Simulation summary

B-Ta₂O₅ (C2/c), -2% (100) biaxial strain
functional: DFT-HSE06
longest center-to-vertex distance in the O coordination polyhedron: 2.140 Å
strain perpendicular to the (100) plane: 1.020 %

karrooite (MgTi2O5) (Cmcm), -0.8% biaxial strain in the (010) plane
functional: DFT-r2SCAN
longest center-to-vertex distance in the O coordination polyhedron: 2.188 Å
strain perpendicular to the (010) plane: 0.682 %